Computed values

With r2SCAN+rVV10//rev-vdW-DF2, we obtain for the reaction Mo(CH2CHCH2)Cp(CO)2* → Mo(CH2CCH2)Cp(CO)2* + H* on Mo(321) precovered with 10.8 NH per nm² (simulation cell of 1.67 nm² in the surface plane) (remark: the same calculation in rev-vdW-DF2 missed its lab check on clean surfaces' barriers; an adsorbed state may be short-lived; it may split as it lands) an activation energy (E_a) relative to the adsorbed reactant state of 1.16 eV.
Calculations on the reaction C2H2* → CHC* + H* on Al-terminated Ni2Al3(10-11) with RPBE//rev-vdW-DF2 yield an activation energy (E_a) relative to the adsorbed reactant state of 1.63 eV and a transition-state energy referenced to the vapor-phase reactant of -0.65 eV.
With RPBE//rev-vdW-DF2, we obtain for the reaction Cu(hfac)(cod)* → Cu(cyclo[CCH2CH2CHCHCH2CH2CH])(hfac)* + H* on Al/Cu-terminated θ-CuAl2(101) (cod: 1,5-cyclooctadiene, hfac: hexafluoroacetylacetonate) (remark: the surface itself rearranges; it probably has a faster way to split) an activation energy (E_a) relative to the adsorbed reactant state of 1.58 eV and a transition-state energy referenced to the vapor-phase reactant of 1.33 eV.
With rev-vdW-DF2, we obtain for the reaction Rh(CH2CHCHCH2)(Cp)* → Rh(CH2CHCHCH2)* + (Cp)* on Rh(211) precovered with 11.2 H per nm² (simulation cell of 1.78 nm² in the surface plane) (remark: this method missed its lab check on clean surfaces' barriers) an activation energy (E_a) relative to the adsorbed reactant state of 0.32 eV and a transition-state energy referenced to the vapor-phase reactant of -2.52 eV.
With rev-vdW-DF2, we obtain for the reaction Ir(CH2CHCHCH2)(Cp)* → Ir(cyclo[CCHCHCHCH])(CH2CHCHCH2)* + H* on Ir(211) precovered with 7.7 O per nm² (simulation cell of 1.82 nm² in the surface plane) (remark: this method missed its lab check on clean surfaces' barriers) an activation energy (E_a) relative to the adsorbed reactant state of 1.20 eV, a transition-state energy referenced to the vapor-phase reactant of -1.14 eV and an E_TS(covered) − E_TS(clean), both relative to the gas phase of 3.02 eV.
With RPBE//rev-vdW-DF2, we obtain for the reaction Ru(CH2CHCHCH2)(PhEt)* → Ru(PhEt)* + CH2CHCHCH2* on Ru(0001) precovered with 1.3 PhEt per nm² (1.59 nm² cell, PhEt: ethylbenzene) (remark: an adsorbate's ring lies on the surface, and has nearly left its metal; the barrier may be far too high, as the path may not begin at the reactant's lowest pose; DFT didn't follow the whole path; the reactant is unbound in this method, so this means little) an activation energy (E_a) relative to the adsorbed reactant state of 1.00 eV.
With r2SCAN+rVV10//rev-vdW-DF2, we obtain for the reaction Pt(CH2CHCH2)2* → Pt(CH2CHCH2)* + CH2CHCH2* on Si-terminated PtSi(011) (axes b < a < c) precovered with 15.8 Si per nm² (simulation cell of 1.58 nm² in the surface plane) (remark: the same calculation in rev-vdW-DF2 missed its lab check on clean surfaces' barriers; the surface itself rearranges; the barrier may be far too high, as the path may not begin at the reactant's lowest pose; the search may have missed a lower arrangement of the layer) an activation energy (E_a) relative to the adsorbed reactant state of 0.89 eV.
With RPBE//rev-vdW-DF2, we obtain for the reaction Ni(acac)2* → Ni(CH3C(O)CHC(CH2)O)(acac)* + H* on Ni/Si-terminated NiSi(111) precovered with 5.2 Cl per nm² (1.54 nm² cell, acac: acetylacetonate) (remark: the layer rearranges into a higher form than its reference, and a lower one may exist; the search may have missed a lower arrangement of the layer; the reactant is unbound in this method, so this means little) an activation energy (E_a) relative to the adsorbed reactant state of 1.44 eV.